Crystal, Symmetry, Case, Theory, Remark, Energy difference ΔE with respect to the Im-3m ordered configuration [meV per atom]
AlMg3Pd4, P4/mmm, P4/mmm order with 33% unlike pairs, TPSS, doubtful, -7.476